harmonic transition-state theory on r2SCAN+rVV10//rev-vdW-DF2 gives loss of one H atom from adsorbed CH3CNC(CH2)CH2 to the surface, forming CH2C(CH2)NCCH2* and H*, on Al-terminated CuAl2(001) (θ phase) (remark: the same calculation in rev-vdW-DF2 missed its lab check on barriers; the surface itself rearranges) a base-10 logarithm of the forward reaction rate constant in s⁻¹ at 200 °C of 4.0, a base-10 logarithm of the forward reaction rate constant in s⁻¹ at 300 °C of 5.6, a base-10 logarithm of the forward reaction rate constant in s⁻¹ at 400 °C of 6.7 and a log₁₀(k_−1/s⁻¹), reverse step, per site with θ = 1 for each reacting adsorbate, T = 300 °C of 6.1.